## (10$\bar{1}$1) GaAlO$_3$ surface [R$\bar{3}$], slab thickness = 16.3 Å
DFT (LDA) results
electron affinity χ: 4.91 eV

## (100) Rb$_2$S$_3$ surface [Cmc2$_1$], slab thickness = 7.4 Å
HSE06@PBE results
electron affinity χ: 2.39 eV

## (11$\bar{2}$0) Ga$_2$PSb surface [P3m1], slab thickness = 6.1 Å
DFT-PBE results
electron affinity χ: 4.50 eV

## (010) Hg$_3$Se$_2$Te surface [Imm2], slab thickness = 6.8 Å
DFT-PBE results
electron affinity χ: 4.62 eV

## (100) Mg$_4$ZnS$_5$ surface [C2/m], slab thickness = 5.3 Å
DFT-PBE results
electron affinity χ: 3.52 eV

## pyrochroite H2MnO2 [P-3m1], sheet, 1 layer
LDA+U results
remark: not the ground state
electron affinity χ: 1.32 eV

## Sb$_2$Se$_2$Te [R$\bar{3}$m], 2D slab, 2-layer
HSE03 results
electron affinity χ: 4.64 eV

## chalcopyrite CdGeAs2 [I-42d], (110) surface, 12.6 Å film
DFT-r2SCAN results
electron affinity χ: 4.41 eV

## BN, C on the N site (CN) in a sheet, C doping level: 6.25%
HSE06@PBE results
electron affinity χ: 4.34 eV

## CdZnS2 [P3m1], (11-20) surface, 7.9 Å film
PBE+D3(BJ) results
electron affinity χ: 3.88 eV

## (110) chalcopyrite BeSnAs$_2$ surface, slab thickness = 15.8 Å
HSE06+D3(BJ) results
electron affinity χ: 4.32 eV

## α-PbO [P4/nmm], 2D slab, 2-layer
DFT-PBE results
electron affinity χ: 2.23 eV

## BiSb$_3$Te$_6$ [Cm], 2D slab, 1L
PBE+D3(BJ) results
electron affinity χ: 4.20 eV

## HfTiO4 [P21212], (010) surface, 5.1 Å film
rVV10 results
electron affinity χ: 3.98 eV

## Ga2Al2P3As [Cm], (010) surface, 9.8 Å film
DFT-PBE results
electron affinity χ: 3.95 eV

## SnPtTe4 [C2/m], (100) surface, 5.5 Å film
DFT-PBE results
electron affinity χ: 4.74 eV

## (010) Nb$_2$O$_5$ surface [Pmmn], slab thickness = 19.3 Å
DFT-PBEsol results
electron affinity χ: 4.59 eV
observed: Nb2O5 (phase not stated): electron affinity 4.33 eV

## (11$\bar{2}$0) GaAlN$_2$ surface [P3m1], slab thickness = 7.9 Å
DFT-PBE results
electron affinity χ: 3.63 eV

## Pb$_2$SeS, 2D slab
DFT (LDA) results
remark: doubtful
electron affinity χ: 4.95 eV

## (11$\bar{2}$0) InGa$_2$Sb$_2$Bi surface [P3m1], slab thickness = 4.5 Å
DFT-PBE results
electron affinity χ: 3.50 eV

## TiGaCl$_6$ [R3], 2D slab, 1L
DFT (LDA) results
electron affinity χ: 5.37 eV

## (11$\bar{2}$0) PbCdSSe surface [R3m], slab thickness = 6.1 Å
HSE03 results
electron affinity χ: 2.97 eV

## (10$\bar{1}$0) Al$_6$SbAs$_5$ surface [P31m], slab thickness = 18.3 Å
SCAN results
electron affinity χ: 3.80 eV

## (10$\bar{1}$1) As$_3$P surface [R$\bar{3}$m], slab thickness = 5.4 Å
DFT-PBEsol results
electron affinity χ: 3.92 eV

## HfSe$_2$, 2D slab
DFT-PBEsol results
electron affinity χ: 5.02 eV

## ThAgPO, (100)-oriented film, about 8 Å thick, orientation given in the ordered crystal's axes, with hafnium in place of the outermost thorium
DFT-HSE06 results
electron affinity χ: 3.46 eV

## (100) beta-NaFeO2-type ZnGeN$_2$ surface, slab thickness = 10.9 Å
HSE06@PBE results
electron affinity χ: 4.06 eV

## (0001) h-MgO surface, slab thickness = 6.3 Å
DFT-PBE results
electron affinity χ: 2.26 eV
observed: MgO (Fm-3m): electron affinity 1.2 eV

## low quartz (SiO$_2$), (0001) facet, slab thickness = 16.3 Å
DFT-PBEsol results
electron affinity χ: 4.57 eV
observed: SiO2 (amorphous): electron affinity 0.9 eV (298 K)

## (10$\bar{1}$0) B4 MgSe surface, slab thickness = 11.0 Å
HSE06@PBE results
electron affinity χ: 3.29 eV

## (111) vacancy-ordered double perovskite Cs$_2$SnBr$_6$ surface, slab thickness = 6.2 Å
DFT-PBEsol results
electron affinity χ: 4.53 eV

## Sn$_3$GeSe$_8$ [P2/m], 2D slab, 2-layer
revPBE+D3(BJ) results
electron affinity χ: 5.22 eV